Computed values

With r2SCAN, we obtain for the (001) surface of VMo2S4 (C2/m) (ending in S over V and, on the other side, ending in Mo over S) a mean surface excess energy per unit area of 1.35 J/m^2 and a mean direction-averaged surface stress (tensile positive) of 0.1 N/m. With r2SCAN with HSE06 band edges, we obtain for Sb at the Te position in marcasite FeTe2 a transition level ε(-/0) measured from the VBM of 0.01 eV and a transition level ε(-/0) measured down from the CBM of 1.08 eV. With HSE06, we obtain for Sr at the Zr position neighboring C at the O position in monoclinic ZrO2 (P2_1/c) a metastable transition level ε(3-/2-) measured from the VBM of 3.98 eV, a metastable transition level ε(3-/2-) measured down from the CBM of 1.23 eV, a metastable transition level ε(4-/3-) measured from the VBM of 3.78 eV and a metastable transition level ε(4-/3-) measured down from the CBM of 1.43 eV. With r2SCAN+rVV10, we obtain for the (001) surface of SrBr2 (Pnma) (ending in half a plane of Br over Sr, half a plane of Br and 2 Br) an outward displacement of the outermost Br atoms relative to the slab centre of -0.22 Å. With r2SCAN with HSE06 band edges, we obtain for Pb at the Bi position in chekhovichite (Bi2Te2O5(TeO3)2) (Wyckoff position 4e (0.35, 0.61, 0.92), at the chemical potential limit most favorable to the defect) (remark: further charges may be stable) a formation energy with the Fermi level at midgap of 0.05 eV. With r2SCAN, we obtain for the Ni2 Sc3 Si4 (1 0 1) surface (Pnma) (terminated by Sc over Sc and ScSi) a workfunction of 2.98 eV. Calculations on Mg on Si's site next to Mg on Si's site in β-Si3N4 (P63/m) with HSE06 (remark: the host may rearrange around Mg_Si–Mg_Si(-1)) yield a spin magnetic moment in the -1 charge state of 1 μ_B. Calculations on F at an interstitial site neighboring Si at the Ga position in Ga1 In1 O4 Zn1 (P2/m) (ordered alloy) with HSE06 (remark: Si_Ga–F_i(+2) can rearrange into a lower defect; Si_Ga–F_i can rearrange into a lower defect; the host may rearrange around Si_Ga–F_i(+2)) yield a transition level ε(+/2+) measured from the VBM of 0.13 eV and a transition level ε(+/2+) measured down from the CBM of 2.85 eV.